DFT results

When N at the Σ13 (510) symmetric tilt grain boundary about [001] in bcc Mo (minimum-energy interstitial configuration, one solute per 0.76 nm²) is calculated with r2SCAN meta-GGA (remark: this method missed its lab check), the segregation energy with respect to the interstitial solute in bulk Mo (negative if bound) is -1.93 eV.